Calculated properties

At the r²SCAN level, CdPb3Se2Te2 in P2_1/m (2 + 2 superlattice) shows a mean bond length at the Te site for 6-fold coordination of 3.195 Å and a mean bond length at the Se site for 6-fold coordination of 3.063 Å.